Relaxed structures from a DFT study of interstitial O at the threading edge (a-type) dislocation in GaN (P63mc)

They can include metastable forms and reference structures, such as a clean host or a free molecule. Learned potentials proposed many of the starting structures, and made any amorphous part.

The defect in the perfect supercell (Ga336N336O), relaxed in r2SCAN:
673
Lattice="17.5099 -19.2996 0 20.6935 19.2996 0 0 0 10.3674" pbc="T T T"
Ga 17.385 -17.42 0.01
Ga 19.105 -14.701 0.007
Ga 22.332 -14.645 0.011
Ga 20.695 -11.937 0.004
Ga 23.895 -11.925 0.005
Ga 22.287 -9.184 0
Ga 25.476 -9.181 0
Ga 7.964 -0.921 0.002
Ga 11.149 -0.921 0
Ga 9.604 1.843 0.007
Ga 12.756 1.838 0.001
Ga 6.504 1.859 0.024
Ga 7.989 4.616 0.009
Ga 11.16 4.602 0.003
Ga 9.564 7.363 0.002
Ga 3.539 2.016 0.129
N 17.508 -17.448 1.944
N 15.914 -14.697 1.94
N 11.14 -11.945 1.946
N 14.323 -11.943 1.946
N 9.549 -9.189 1.947
N 12.733 -9.188 1.948
N 15.917 -9.189 1.95
N 7.957 -6.432 1.948
N 11.142 -6.432 1.95
N 27.062 -6.431 1.949
N 30.245 -6.433 1.946
N 22.285 -3.676 1.95
N 25.468 -3.676 1.948
N 28.651 -3.676 1.946
N 31.834 -3.677 1.942
N 1.581 -0.922 1.922
N 4.773 -0.905 1.95
N 20.694 -0.92 1.949
N 23.876 -0.92 1.948
N 27.058 -0.919 1.946
N 30.24 -0.919 1.943
N 33.422 -0.919 1.938
N 36.605 -0.922 1.923
N 19.104 1.836 1.949
N 22.286 1.836 1.948
N 25.467 1.837 1.946
N 28.648 1.839 1.944
N 31.828 1.84 1.941
N 35.009 1.842 1.935
N 17.514 4.593 1.949
N 20.695 4.592 1.948
N 23.877 4.593 1.946
N 27.059 4.595 1.945
N 30.241 4.597 1.944
N 33.423 4.599 1.942
N 15.921 7.349 1.949
N 19.103 7.347 1.947
N 22.286 7.348 1.946
N 25.469 7.35 1.946
N 28.651 7.352 1.946
N 14.328 10.108 1.948
N 17.509 10.102 1.946
N 20.693 10.101 1.945
N 23.877 10.104 1.945
N 27.06 10.108 1.947
N 15.917 12.863 1.944
N 19.098 12.854 1.943
N 22.284 12.856 1.943
N 25.469 12.862 1.946
N 17.506 15.619 1.938
N 20.688 15.607 1.94
N 23.875 15.615 1.942
N 19.112 -14.696 1.957
N 22.303 -14.686 1.966
N 17.51 -11.944 1.951
N 20.699 -11.942 1.958
N 23.888 -11.937 1.958
N 19.102 -9.188 1.952
N 22.288 -9.187 1.954
N 25.474 -9.185 1.953
N 14.326 -6.433 1.95
N 17.51 -6.433 1.951
N 20.694 -6.432 1.951
N 23.878 -6.431 1.951
N 6.365 -3.673 1.95
N 9.55 -3.675 1.952
N 12.735 -3.676 1.951
N 15.918 -3.677 1.951
N 19.102 -3.677 1.95
N 7.961 -0.914 1.957
N 11.146 -0.919 1.954
N 14.329 -0.92 1.952
N 17.511 -0.921 1.95
N 9.571 1.843 1.961
N 12.746 1.839 1.954
N 15.924 1.837 1.951
N 3.239 1.887 2.018
N 6.403 1.852 1.978
N 7.976 4.606 1.962
N 11.154 4.599 1.956
N 14.333 4.595 1.952
N 9.56 7.359 1.955
N 12.741 7.354 1.952
N 11.147 10.112 1.95
Ga 1.612 0.927 2.542
Ga 14.322 -15.621 2.578
Ga 17.51 -15.605 2.581
Ga 20.707 -15.581 2.638
Ga 12.731 -12.864 2.583
Ga 15.914 -12.86 2.586
Ga 19.103 -12.856 2.594
Ga 22.296 -12.849 2.603
Ga 11.14 -10.107 2.586
Ga 14.324 -10.106 2.587
Ga 17.509 -10.105 2.59
Ga 20.695 -10.103 2.593
Ga 23.883 -10.099 2.595
Ga 27.066 -10.104 2.592
Ga 9.549 -7.35 2.587
Ga 12.733 -7.35 2.588
Ga 15.917 -7.351 2.589
Ga 19.102 -7.35 2.59
Ga 22.286 -7.348 2.591
Ga 25.471 -7.347 2.59
Ga 28.654 -7.35 2.588
Ga 4.775 -4.598 2.586
Ga 7.956 -4.593 2.588
Ga 11.142 -4.594 2.59
Ga 14.326 -4.595 2.589
Ga 17.51 -4.595 2.589
Ga 20.693 -4.594 2.589
Ga 23.877 -4.594 2.588
Ga 27.061 -4.593 2.587
Ga 30.243 -4.595 2.584
Ga 3.185 -1.84 2.568
Ga 6.364 -1.834 2.588
Ga 9.552 -1.838 2.592
Ga 12.737 -1.839 2.591
Ga 15.92 -1.839 2.59
Ga 19.103 -1.839 2.589
Ga 22.285 -1.838 2.588
Ga 25.468 -1.838 2.586
Ga 28.65 -1.838 2.583
Ga 31.832 -1.839 2.579
Ga 35.015 -1.841 2.571
Ga 4.816 0.918 2.628
Ga 7.985 0.92 2.609
Ga 11.158 0.918 2.597
Ga 14.335 0.917 2.592
Ga 17.514 0.917 2.589
Ga 20.695 0.917 2.588
Ga 23.877 0.918 2.586
Ga 27.058 0.919 2.584
Ga 30.238 0.919 2.582
Ga 33.419 0.918 2.577
Ga 36.599 0.912 2.565
Ga 6.386 3.689 2.609
Ga 9.565 3.681 2.599
Ga 12.743 3.676 2.593
Ga 15.923 3.674 2.59
Ga 19.105 3.674 2.588
Ga 22.286 3.674 2.586
Ga 25.468 3.675 2.585
Ga 28.65 3.676 2.583
Ga 31.832 3.677 2.581
Ga 7.97 6.443 2.598
Ga 11.15 6.437 2.593
Ga 14.331 6.432 2.59
Ga 17.512 6.43 2.587
Ga 20.695 6.43 2.586
Ga 23.878 6.431 2.585
Ga 27.06 6.432 2.584
Ga 30.242 6.434 2.584
Ga 12.738 9.191 2.589
Ga 15.918 9.187 2.587
Ga 19.102 9.185 2.585
Ga 22.286 9.186 2.584
Ga 25.469 9.188 2.585
Ga 28.652 9.19 2.585
Ga 14.326 11.946 2.585
Ga 17.506 11.94 2.583
Ga 20.692 11.94 2.582
Ga 23.877 11.942 2.583
Ga 27.061 11.946 2.586
Ga 15.915 14.701 2.58
Ga 19.095 14.693 2.58
Ga 22.283 14.695 2.58
Ga 20.68 17.452 2.566
N 14.323 -15.62 4.531
N 17.509 -15.603 4.525
N 12.732 -12.864 4.536
N 15.916 -12.86 4.539
N 19.103 -12.861 4.548
N 11.141 -10.107 4.539
N 14.325 -10.105 4.54
N 17.51 -10.106 4.543
N 20.695 -10.106 4.546
N 23.88 -10.104 4.547
N 27.063 -10.106 4.545
N 9.55 -7.35 4.54
N 15.918 -7.351 4.542
N 19.102 -7.351 4.543
N 22.286 -7.35 4.544
N 28.652 -7.351 4.54
N 12.733 -7.35 4.541
N 25.47 -7.349 4.543
N 4.776 -4.598 4.538
N 7.958 -4.593 4.542
N 11.142 -4.594 4.543
N 14.326 -4.595 4.543
N 17.51 -4.595 4.542
N 20.693 -4.595 4.542
N 23.877 -4.595 4.541
N 27.059 -4.594 4.539
N 30.242 -4.596 4.537
N 3.19 -1.841 4.522
N 6.364 -1.833 4.546
N 9.551 -1.836 4.546
N 12.736 -1.838 4.544
N 15.919 -1.839 4.543
N 19.102 -1.839 4.542
N 22.285 -1.839 4.541
N 25.467 -1.838 4.539
N 28.649 -1.839 4.536
N 31.831 -1.84 4.532
N 35.014 -1.842 4.526
N 1.59 0.921 4.511
N 11.151 0.919 4.549
N 14.332 0.917 4.545
N 17.513 0.917 4.542
N 20.695 0.917 4.54
N 23.876 0.918 4.539
N 27.058 0.918 4.537
N 30.238 0.918 4.534
N 33.418 0.918 4.529
N 36.593 0.913 4.51
N 12.74 3.676 4.546
N 15.921 3.674 4.543
N 19.104 3.674 4.54
N 22.286 3.674 4.539
N 25.468 3.675 4.538
N 28.65 3.676 4.536
N 31.833 3.677 4.534
N 11.147 6.435 4.546
N 14.329 6.432 4.543
N 17.511 6.43 4.54
N 20.694 6.43 4.539
N 23.878 6.431 4.538
N 27.06 6.432 4.537
N 30.243 6.434 4.537
N 12.736 9.19 4.542
N 15.917 9.186 4.539
N 19.101 9.186 4.538
N 22.286 9.186 4.537
N 25.47 9.188 4.538
N 28.652 9.19 4.538
N 14.324 11.945 4.538
N 17.506 11.941 4.536
N 20.692 11.941 4.535
N 23.877 11.943 4.536
N 27.061 11.946 4.539
N 15.914 14.701 4.533
N 19.094 14.695 4.531
N 22.284 14.698 4.532
N 20.681 17.451 4.515
N 20.697 -15.609 4.578
N 22.29 -12.86 4.555
N 4.785 0.923 4.572
N 7.969 0.922 4.559
N 6.373 3.684 4.56
N 9.558 3.679 4.551
N 7.964 6.438 4.551
Ga 17.487 -17.451 5.119
Ga 1.587 -0.936 5.137
Ga 15.911 -14.699 5.174
Ga 19.097 -14.696 5.193
Ga 22.296 -14.696 5.205
Ga 11.14 -11.945 5.176
Ga 14.322 -11.943 5.177
Ga 17.508 -11.943 5.181
Ga 20.695 -11.942 5.188
Ga 23.884 -11.941 5.189
Ga 9.549 -9.188 5.178
Ga 12.732 -9.188 5.178
Ga 15.916 -9.188 5.18
Ga 19.102 -9.188 5.183
Ga 22.287 -9.187 5.184
Ga 25.473 -9.186 5.183
Ga 7.957 -6.431 5.179
Ga 11.141 -6.432 5.18
Ga 14.325 -6.432 5.181
Ga 17.509 -6.432 5.181
Ga 20.694 -6.432 5.182
Ga 23.878 -6.431 5.181
Ga 27.062 -6.431 5.18
Ga 30.245 -6.433 5.177
Ga 6.365 -3.674 5.18
Ga 9.55 -3.675 5.182
Ga 12.734 -3.676 5.182
Ga 15.918 -3.677 5.181
Ga 19.102 -3.676 5.181
Ga 22.285 -3.676 5.18
Ga 25.468 -3.676 5.179
Ga 28.651 -3.676 5.176
Ga 31.834 -3.677 5.173
Ga 4.772 -0.92 5.196
Ga 7.959 -0.919 5.189
Ga 11.144 -0.92 5.185
Ga 14.328 -0.92 5.183
Ga 17.511 -0.92 5.181
Ga 20.694 -0.92 5.18
Ga 23.876 -0.92 5.178
Ga 27.059 -0.919 5.176
Ga 30.241 -0.919 5.173
Ga 33.423 -0.921 5.168
Ga 36.606 -0.922 5.162
Ga 3.179 1.837 5.187
Ga 6.378 1.844 5.203
Ga 9.562 1.841 5.19
Ga 12.742 1.838 5.185
Ga 15.923 1.837 5.182
Ga 19.104 1.836 5.18
Ga 22.286 1.837 5.178
Ga 25.467 1.838 5.177
Ga 28.648 1.838 5.175
Ga 31.828 1.839 5.171
Ga 35.008 1.839 5.163
Ga 7.969 4.601 5.193
Ga 11.15 4.598 5.186
Ga 14.331 4.594 5.182
Ga 17.513 4.593 5.18
Ga 20.695 4.593 5.178
Ga 23.877 4.594 5.177
Ga 27.059 4.595 5.176
Ga 30.241 4.596 5.174
Ga 33.423 4.597 5.172
Ga 15.921 7.35 5.179
Ga 19.103 7.349 5.178
Ga 22.286 7.349 5.177
Ga 9.558 7.357 5.186
Ga 12.739 7.353 5.182
Ga 25.469 7.351 5.176
Ga 28.651 7.353 5.176
Ga 11.146 10.111 5.181
Ga 14.328 10.108 5.178
Ga 17.509 10.104 5.176
Ga 20.693 10.104 5.175
Ga 23.877 10.106 5.176
Ga 27.06 10.109 5.177
Ga 15.917 12.864 5.174
Ga 19.099 12.858 5.172
Ga 22.284 12.861 5.173
Ga 25.468 12.864 5.176
Ga 17.506 15.62 5.169
Ga 20.688 15.613 5.164
Ga 23.875 15.62 5.171
N 17.443 -17.432 7.052
N 15.907 -14.694 7.127
N 19.098 -14.704 7.147
N 11.139 -11.944 7.129
N 14.322 -11.942 7.13
N 17.51 -11.945 7.135
N 20.694 -11.946 7.141
N 23.882 -11.944 7.141
N 9.549 -9.188 7.131
N 12.732 -9.187 7.132
N 15.917 -9.189 7.133
N 19.102 -9.189 7.136
N 22.287 -9.189 7.138
N 25.472 -9.187 7.136
N 7.957 -6.431 7.132
N 11.141 -6.431 7.133
N 14.326 -6.433 7.134
N 17.51 -6.433 7.134
N 20.694 -6.433 7.135
N 23.877 -6.432 7.134
N 27.061 -6.432 7.132
N 30.244 -6.434 7.13
N 6.364 -3.672 7.134
N 9.55 -3.675 7.135
N 12.734 -3.676 7.135
N 15.918 -3.677 7.134
N 19.102 -3.677 7.134
N 22.285 -3.677 7.133
N 25.468 -3.676 7.132
N 28.651 -3.676 7.129
N 31.833 -3.678 7.126
N 1.579 -0.96 7.081
N 7.957 -0.917 7.142
N 11.144 -0.919 7.138
N 14.328 -0.92 7.136
N 17.511 -0.921 7.134
N 20.694 -0.92 7.133
N 23.876 -0.92 7.131
N 27.058 -0.919 7.129
N 30.239 -0.919 7.126
N 33.42 -0.921 7.121
N 36.604 -0.921 7.117
N 6.369 1.844 7.15
N 9.561 1.842 7.141
N 12.742 1.839 7.137
N 15.923 1.837 7.134
N 19.104 1.836 7.133
N 22.285 1.836 7.131
N 25.466 1.837 7.13
N 28.646 1.839 7.127
N 31.822 1.84 7.123
N 34.993 1.843 7.114
N 7.968 4.601 7.146
N 11.151 4.598 7.139
N 14.332 4.594 7.135
N 17.513 4.592 7.133
N 20.695 4.592 7.131
N 23.877 4.593 7.13
N 27.058 4.595 7.129
N 30.239 4.597 7.127
N 33.419 4.6 7.125
N 15.92 7.349 7.132
N 19.103 7.347 7.13
N 22.286 7.348 7.13
N 25.468 7.35 7.129
N 9.557 7.356 7.138
N 12.739 7.353 7.135
N 28.651 7.353 7.129
N 11.146 10.111 7.134
N 14.328 10.107 7.131
N 17.509 10.101 7.128
N 20.693 10.101 7.128
N 23.877 10.104 7.128
N 27.06 10.108 7.13
N 15.916 12.862 7.127
N 19.097 12.852 7.124
N 22.283 12.855 7.125
N 25.469 12.862 7.129
N 17.505 15.618 7.122
N 20.684 15.601 7.114
N 23.874 15.614 7.122
N 22.288 -14.706 7.156
N 4.766 -0.911 7.152
N 3.145 1.823 7.156
Ga 1.492 0.89 7.639
Ga 36.582 0.922 7.748
Ga 14.316 -15.621 7.76
Ga 17.496 -15.623 7.757
Ga 20.688 -15.633 7.778
Ga 12.73 -12.863 7.766
Ga 15.913 -12.859 7.768
Ga 19.1 -12.864 7.779
Ga 22.289 -12.86 7.778
Ga 11.14 -10.107 7.769
Ga 14.323 -10.105 7.77
Ga 17.509 -10.106 7.773
Ga 20.694 -10.106 7.776
Ga 23.881 -10.104 7.776
Ga 27.065 -10.105 7.775
Ga 9.549 -7.35 7.771
Ga 15.917 -7.351 7.772
Ga 19.101 -7.351 7.774
Ga 28.653 -7.351 7.771
Ga 12.732 -7.35 7.771
Ga 22.286 -7.35 7.774
Ga 25.47 -7.349 7.773
Ga 4.773 -4.599 7.767
Ga 7.956 -4.593 7.773
Ga 11.141 -4.594 7.773
Ga 14.326 -4.595 7.773
Ga 17.51 -4.595 7.773
Ga 20.693 -4.595 7.773
Ga 23.877 -4.594 7.772
Ga 27.06 -4.594 7.77
Ga 30.242 -4.596 7.767
Ga 3.173 -1.845 7.77
Ga 6.362 -1.834 7.783
Ga 9.55 -1.837 7.777
Ga 12.736 -1.839 7.775
Ga 15.92 -1.839 7.773
Ga 19.102 -1.839 7.772
Ga 22.285 -1.839 7.771
Ga 25.467 -1.838 7.769
Ga 28.649 -1.839 7.767
Ga 31.83 -1.84 7.763
Ga 35.011 -1.843 7.758
Ga 4.767 0.927 7.809
Ga 7.969 0.922 7.779
Ga 11.152 0.919 7.777
Ga 14.333 0.918 7.774
Ga 17.514 0.917 7.772
Ga 20.695 0.917 7.771
Ga 23.876 0.918 7.77
Ga 27.057 0.918 7.768
Ga 30.235 0.918 7.764
Ga 33.41 0.918 7.758
Ga 6.379 3.679 7.79
Ga 9.561 3.679 7.781
Ga 12.742 3.676 7.776
Ga 15.923 3.674 7.773
Ga 19.104 3.674 7.771
Ga 22.286 3.674 7.77
Ga 25.468 3.675 7.768
Ga 28.649 3.676 7.767
Ga 31.829 3.677 7.764
Ga 7.967 6.439 7.78
Ga 11.149 6.436 7.776
Ga 14.33 6.432 7.773
Ga 17.512 6.43 7.771
Ga 20.695 6.43 7.769
Ga 23.878 6.431 7.768
Ga 27.06 6.432 7.768
Ga 30.242 6.434 7.767
Ga 12.737 9.191 7.772
Ga 15.918 9.186 7.77
Ga 19.101 9.184 7.768
Ga 22.286 9.186 7.767
Ga 25.469 9.188 7.768
Ga 28.652 9.19 7.769
Ga 14.325 11.945 7.768
Ga 17.506 11.938 7.766
Ga 20.691 11.939 7.765
Ga 23.877 11.942 7.766
Ga 27.06 11.946 7.769
Ga 15.914 14.701 7.764
Ga 19.093 14.689 7.76
Ga 22.281 14.694 7.761
Ga 20.679 17.437 7.754
N 1.081 0.702 9.516
N 14.316 -15.618 9.715
N 17.502 -15.603 9.718
N 20.731 -15.569 9.737
N 12.731 -12.861 9.72
N 15.914 -12.853 9.721
N 19.106 -12.863 9.733
N 22.301 -12.831 9.731
N 11.141 -10.107 9.722
N 14.324 -10.104 9.723
N 17.511 -10.106 9.726
N 20.694 -10.103 9.73
N 23.883 -10.094 9.729
N 27.065 -10.102 9.728
N 9.551 -7.351 9.724
N 15.918 -7.351 9.726
N 28.652 -7.35 9.724
N 12.734 -7.35 9.725
N 19.102 -7.35 9.727
N 22.286 -7.348 9.727
N 25.47 -7.346 9.726
N 4.785 -4.616 9.72
N 7.959 -4.595 9.726
N 11.144 -4.595 9.726
N 14.327 -4.595 9.726
N 17.51 -4.595 9.726
N 20.693 -4.595 9.726
N 23.876 -4.594 9.725
N 27.059 -4.594 9.723
N 30.239 -4.597 9.72
N 3.183 -1.9 9.719
N 6.365 -1.836 9.734
N 9.557 -1.841 9.73
N 12.74 -1.84 9.728
N 15.921 -1.84 9.726
N 19.103 -1.839 9.725
N 22.285 -1.839 9.724
N 25.466 -1.838 9.723
N 28.647 -1.839 9.72
N 31.825 -1.842 9.716
N 34.999 -1.85 9.71
N 8.041 0.916 9.729
N 11.176 0.916 9.729
N 14.34 0.916 9.727
N 17.516 0.916 9.725
N 20.695 0.917 9.724
N 23.876 0.917 9.723
N 27.055 0.918 9.72
N 30.23 0.918 9.717
N 33.393 0.915 9.711
N 36.533 0.915 9.702
N 6.4 3.7 9.746
N 9.571 3.682 9.735
N 12.745 3.676 9.729
N 15.924 3.674 9.726
N 19.105 3.673 9.724
N 22.286 3.673 9.723
N 25.468 3.675 9.721
N 28.649 3.676 9.72
N 31.829 3.678 9.718
N 7.972 6.449 9.733
N 11.15 6.438 9.729
N 14.329 6.431 9.726
N 17.511 6.429 9.724
N 20.695 6.429 9.722
N 23.878 6.43 9.722
N 27.061 6.432 9.721
N 30.243 6.434 9.72
N 12.736 9.191 9.725
N 15.915 9.183 9.722
N 19.1 9.182 9.721
N 22.286 9.183 9.721
N 25.471 9.185 9.721
N 28.654 9.188 9.722
N 14.322 11.944 9.721
N 17.498 11.929 9.718
N 20.688 11.931 9.718
N 23.88 11.935 9.72
N 27.065 11.94 9.722
N 15.908 14.697 9.717
N 19.072 14.662 9.711
N 22.279 14.674 9.715
N 20.628 17.357 9.701
O 2.531 0.683 9.813
N 4.969 0.947 9.752
Ga 1.535 -1.056 10.35
Ga 36.598 -0.933 10.334
Ga 34.97 1.84 10.349
Ga 15.903 -14.687 10.354
Ga 11.139 -11.944 10.36
Ga 14.32 -11.94 10.361
Ga 17.509 -11.943 10.365
Ga 9.549 -9.189 10.361
Ga 12.732 -9.187 10.362
Ga 15.917 -9.188 10.364
Ga 19.101 -9.186 10.366
Ga 7.958 -6.433 10.362
Ga 11.141 -6.432 10.364
Ga 14.326 -6.433 10.364
Ga 17.509 -6.432 10.365
Ga 20.693 -6.431 10.365
Ga 23.878 -6.43 10.365
Ga 27.062 -6.43 10.363
Ga 30.244 -6.433 10.361
Ga 6.364 -3.675 10.363
Ga 9.551 -3.678 10.366
Ga 12.735 -3.677 10.365
Ga 15.919 -3.677 10.365
Ga 19.102 -3.676 10.364
Ga 22.285 -3.676 10.364
Ga 25.468 -3.675 10.362
Ga 28.65 -3.676 10.36
Ga 31.831 -3.679 10.356
Ga 4.757 -0.901 10.358
Ga 14.331 -0.921 10.366
Ga 17.512 -0.921 10.365
Ga 20.694 -0.92 10.363
Ga 23.876 -0.92 10.362
Ga 27.057 -0.919 10.36
Ga 30.237 -0.92 10.357
Ga 33.416 -0.923 10.351
Ga 15.928 1.836 10.366
Ga 19.106 1.836 10.364
Ga 22.286 1.836 10.362
Ga 25.466 1.837 10.361
Ga 28.644 1.838 10.359
Ga 31.816 1.839 10.356
Ga 14.335 4.595 10.366
Ga 17.514 4.592 10.364
Ga 20.695 4.592 10.362
Ga 23.877 4.593 10.361
Ga 27.058 4.595 10.36
Ga 30.239 4.597 10.358
Ga 33.419 4.601 10.356
Ga 15.921 7.348 10.363
Ga 19.103 7.346 10.361
Ga 22.286 7.347 10.361
Ga 25.469 7.349 10.36
Ga 12.742 7.355 10.366
Ga 28.651 7.352 10.36
Ga 11.147 10.114 10.365
Ga 14.328 10.108 10.362
Ga 17.506 10.097 10.36
Ga 20.692 10.097 10.359
Ga 23.878 10.101 10.36
Ga 27.062 10.105 10.361
Ga 19.089 12.838 10.357
Ga 22.283 12.844 10.356
Ga 15.914 12.86 10.358
Ga 25.473 12.853 10.36
Ga 17.501 15.613 10.351
Ga 20.665 15.556 10.353
Ga 23.881 15.583 10.354
